Computed values

NbSiO4 in No. 1 by DFT-r2SCAN → density 3.81 g/cm3, energy above the lowest-energy combination of other phases 39 meV/atom, cohesive energy 6.61 eV atom⁻¹, DOS at the Fermi level 0.07 per eV per atom